Ga2TeS2 [I4_1md, no. 109], start: r²SCAN | GW (G₀W₀@r²SCAN) | theoretical electronic band gap: 3.53 eV
(103) Mo2Si surface [I4/mcm, no. 140] | DFT (r2SCAN) | surface energy γ: 2.79 J/m^2
SnRuSc [I4/mmm, no. 139] | DFT (r2SCAN) | shear elastic modulus: 45 GPa | Young's modulus E: 116 GPa
RhFeLaSi2 [P4/nmm, no. 129] | DFT (r2SCAN) | formation energy per atom: -0.81 eV/atom
(11-20) GaCo4Ge3 surface [R3, no. 146] | RPBE | RPBE-calculated oxygen adsorption energy ΔE_O*: 0.301 eV
InZr3S [Cmcm, no. 63] | r²SCAN+rVV10 | elongation of the crystal's equilibrium form: 1.13 | Wulff shape flatness: 1.027 | largest {hkl} Wulff area fraction: 44 % | average surface energy of the equilibrium crystal shape: 1.61 J/m^2 | formation energy at a particle size of 5 nm: -0.711 eV/atom | equilibrium crystal shape (ECS) sphericity Ψ: 0.93
(100) CuCsO surface [Cmcm, no. 63], atoms: as cut | HSE06, as a correction to r²SCAN | ionization energy (HSE06): 3.51 eV | E_vac − E_C (HSE06): 1.11 eV
PtS [P4_2/m, no. 84], Cu_i | a hydrogen-like model (on r²SCAN's band mass) (remark: a hydrogen-like estimate) | donor level below the CBM: 0.04 eV | distance of the deepest charge transition level from the closer band edge: 0.04 eV
Sc8SbSi7O28 [Cm, no. 8] | DFT (PBEsol) (remark: the magnetic order is undecided) | magnetic moment: 0.02 μB/atom
LaLiN [P4/nmm, no. 129] | DFT (r2SCAN) | shear elastic modulus: 30 GPa | Young's modulus E: 76 GPa
RhSr23Ba8O32 [Pmmm, no. 47] | PBE0 | theoretical electronic band gap: 3.60 eV
Cr13Mo3 [Amm2, no. 38] | DFT (r2SCAN) | elongation of the crystal's equilibrium form: 1.03 | Wulff shape flatness: 1.01 | average surface energy of the equilibrium crystal shape: 2.69 J/m^2 | formation energy at a particle size of 5 nm: 0.367 eV/atom | equilibrium crystal shape (ECS) sphericity Ψ: 0.96
Ga11CrSe30 [P1] | r²SCAN+rVV10 | shear elastic modulus: 14 GPa | Young's modulus E: 35 GPa
In2SrAs2 [P6_3/mmc, no. 194] | DFT (r2SCAN) | V/N: 28.5 A^3/atom
(110) SnTa6Sb surface [Pm-3, no. 200] | the study of adsorption in HSE06 (starting from r²SCAN's structures) | E_ads of OH (HSE06): -2.601 eV
InScTe3 [Cmc2_1, no. 36], Zr_Sc | the study of a defect in HSE06 (with r²SCAN+rVV10's lattice and size correction) | distance of the deepest charge transition level from the closer band edge, calculated with HSE06: 0.39 eV | HSE06 depth of the Zr donor level below the CBM: 0.39 eV